compound  system  functional  remark  initial-state Ga 1s binding-energy shift (relative to its element's mean in the defect-free film) [eV]  initial-state Ga 1s binding-energy shift (relative to the same atom without the defect) [eV]
a-InGaZnO4 (cooling rate 3 K/ps)  Ga atom (bonded to 4 O; 3.04 Å from the defect) at interstitial H (charge +1; as a hydroxyl; nearest metals Ga at 2.3 Å, Ga at 2.4 Å, In at 2.6 Å, Ga at 3.0 Å and Ga at 3.0 Å)  DFT-r2SCAN  not checked against measurements; a learned potential made the glass; without the cell's charged background, about 0.2 eV higher per unit of positive charge; with the core hole its sign may differ  0.20  0.14